First-principles data

When the initial uptake of RuO4 after the inhibitor butanethiol (100 Pa; a full layer wherever it stays) on bare TiN(100) versus amorphous Si3N4 with 4.3 NH2 and 4.3 NH per nm² (precursor at 10 Pa) is calculated with transition-state theory on rev-vdW-DF2//r²SCAN+rVV10 (no better than guessing on published processes) (remark: this method missed its lab check on sticking probabilities; first steps on ideal surfaces, not a film's selectivity; one patch of a glass that a learned potential made; the slab has a lower form; this approach missed its lab check on selectivity; uptake on TiN(100) is rough), the log₁₀ of the uptake-rate ratio of TiN(100) to Si3N4 at 150 °C is -5.4 and the log₁₀ of the uptake-rate ratio of TiN(100) to Si3N4 at 250 °C is -3.7.